Within LDA, GaAl3O6 (R32) (R32 order with 50% unlike pairs) (remark: doubtful: it includes the strain energy of another functional's geometry) is found to have a total-energy difference E − E(ordered R3) of 7.925 meV per atom.